Calculated properties

With r2SCAN+rVV10, we obtain for WF6 on chlorine-terminated monoclinic HfO2(-111) with terminal and bridging Cl densities of 2.3 and 6.9 per nm² (coverage 0.76 per nm², intact) a net Bader charge of the adsorbate of -0.02 e and an adsorbate-induced shift of the vacuum level of -0.08 eV.

With r2SCAN-D4//ωB97X-D3(BJ), we obtain for the vapor-phase conversion of InCl3 and BH3 into InHCl2 and BH2Cl by exchange of ligands (remark: not checked against measurements) a ΔrH(298 K) of -14.8 kJ/mol.

Calculations on CH2NH adsorbed on Al-terminated RuAl(100) with rev-vdW-DF2 yield a nearest surface Al distance from adsorbate C of 2.10 Å, a nearest surface Al distance from adsorbate N of 1.97 Å, a C–H bond length in the adsorbate of 1.11 Å, a C–N bond length in the adsorbate of 1.52 Å and a N–H bond length in the adsorbate of 1.03 Å.

With RPBE//rev-vdW-DF2, we obtain for the reaction Ta(CH3OH)(NH)* → Ta(NH)* + CH3OH* on N-terminated ε-TaN(10-11) (remark: this method puts whole depositions too far uphill) an energy change of the surface reaction, each species adsorbed on its own of -0.11 eV.